Simulation summary

r²SCAN+rVV10 predicts that a freestanding (100)-oriented ZrO$_2$ thin film 6 cation layers thick, cut from the ferroelectric orthorhombic Pca2_1 phase (polar axis ∥ c, 1 (3 O → 2 N)/26 Å² per face) (remark: not checked against measurements) has a polar displacement at the film center normalized to the bulk value (along the bulk polar direction) of 82 % and a magnitude of the in-plane cation off-centering relative to the anions at the slab center of 0.239 Å.